Calculated properties

Ir2CaSrSi2 (space group P4mm, No. 99), neutral Ca-on-Sr antisite defect (Ca_Sr), 24-site supercell, all Δμ = 0 relative to the elemental phases by vdW-DF-cx (remark: doubtful: it includes the strain energy of another functional's geometry) → formation energy E_f 0.0 eV
In8Mg4Ba (space group C2/m, No. 12), neutral H at an interstitial site (H_i), 26-site supercell, all Δμ = 0 relative to the elemental phases by DFT (PBEsol) → formation energy E_f 0.2 eV